Computed values

When Cd substituting for Al (site 1 of 4) in GaAl4P5 (Cm) (1 in 12) is calculated with PBE, the substitution energy E_sub is 2.0 eV. We ran r2SCAN on S (P3221) and found that its calculated maximum bandgap in the neighbourhood of the Fermi energy is 2.802 eV and its calculated energy gap between occupied and unoccupied states is 2.802 eV. As measured, S (Fddd) has a band gap of 2.6 eV (300 K).